DFT results

MnPtCu2 (I-4m2), Zn substituting for Cu (site 1 of 2), 1 in 16 / DFT (PBEsol) / DOS within ~0.4 eV of EF: 0.450 states/eV per atom / electron spin polarization in an energy window around EF: 4.11 % / net magnetic moment of the simulation cell (spin only): 0.145 μ_B / maximum site-projected spin moment: 3.586 μ_B
MnTi2F9 (No. 164), Zr on the Ti site, dopant: Zr, 16.7% / DFT (PBEsol) / DOS within ~0.4 eV of EF: 0.398 states/eV per atom / electron spin polarization in an energy window around EF: 79.16 % / net magnetic moment of the simulation cell (spin only): 18 μ_B / maximum site-projected spin moment: 4.272 μ_B
La2RhCo3As4 (P-4m2), Sc substituting for La, 25% Sc / DFT (LDA) / DOS within ~0.4 eV of EF: 0.626 states/eV per atom / electron spin polarization in an energy window around EF: 3.35 % / net magnetic moment of the simulation cell (spin only): 1.141 μ_B / maximum site-projected spin moment: 0.501 μ_B
CaAu2Al (P63/mmc), La substituting for Ca, 1 in 8 / DFT (PBEsol) / DOS within ~0.4 eV of EF: 0.421 states/eV per atom
filled beta-Mn-type Pd2Mo3N, S on the N site, 1 out of 4 / DFT (r2SCAN) / DOS within ~0.4 eV of EF: 0.542 states/eV per atom
AuNi3Sb8 (No. 148), neutral Sb-on-Ni antisite defect, supercell of 48 atoms / r2SCAN+rVV10 / DOS within ~0.4 eV of EF: 0.373 states/eV per atom
Al3Pd2IrY3 (No. 157) / optB86b-vdW / DOS within ~0.4 eV of EF: 0.702 states/eV per atom
Ni7Pd (No. 123), Pt on the Ni site (site 3 of 4), dopant: Pt, 14.3% / DFT (r2SCAN) / DOS within ~0.4 eV of EF: 1.169 states/eV per atom / electron spin polarization in an energy window around EF: -70.83 % / net magnetic moment of the simulation cell (spin only): 5.098 μ_B / maximum site-projected spin moment: 0.828 μ_B
D019 Ir3Mo / N12 / DOS within ~0.4 eV of EF: 0.668 states/eV per atom
InSb-IV (Cmcm), Ti substituting for In (site 1 of 2), 1 in 12 / DFT (PBEsol) / DOS within ~0.4 eV of EF: 0.471 states/eV per atom
Sn4TaTi (No. 140), Nb on the Ti site, 1 out of 4 / DFT (PBEsol) / DOS within ~0.4 eV of EF: 0.664 states/eV per atom
CuAg2 (No. 156), Au on the Ag site (site 6 of 6), 1 out of 24 / r2SCAN+rVV10 / DOS within ~0.4 eV of EF: 0.260 states/eV per atom
IrCr3Hf2 (No. 194), neutral Ir vacancy, supercell of 36 atoms / hybrid DFT (HSE06) / DOS within ~0.4 eV of EF: 0.686 states/eV per atom
V2TaTiO6 (No. 146) / rMS-RPBEl (remark: doubtful: the average over energy may be far from the value at the Fermi level itself, and can even change the other way) / DOS within ~0.4 eV of EF: 0.364 states/eV per atom
Sc5Se4 (No. 87), neutral Se vacancy, supercell of 27 atoms / TM / DOS within ~0.4 eV of EF: 0.898 states/eV per atom
Pd3PtFe4 (No. 65), neutral Pd vacancy (site 1 of 3), supercell of 32 atoms / BEEF-vdW / DOS within ~0.4 eV of EF: 0.817 states/eV per atom / electron spin polarization in an energy window around EF: -64.51 % / net magnetic moment of the simulation cell (spin only): 52.47 μ_B / maximum site-projected spin moment: 2.985 μ_B